{"formula": "aqueous [Hf(C4H3O5)(OH)(H2O)3] complex", "case": "distorted capped octahedral, singlet, ligand bound by 1 alcohol O and 2 carboxyl O; ligand, in any protonation state: L-malate", "xc": "ωB97M-V/SMD//B3LYP-D4 with no outer waters", "Wiberg bond order from Hf to the ligand's alcohol O": 0.73, "minimum WBI of the Hf–O bonds to the ligand's carboxyl donor atoms": 0.42, "largest hafnium–carboxyl oxygen Wiberg bond order": 0.54, "WBO(Hf–OH)": 0.79, "lowest Hf–H2O bond order (Wiberg)": 0.34, "largest Hf–O(water) Wiberg bond index": 0.36}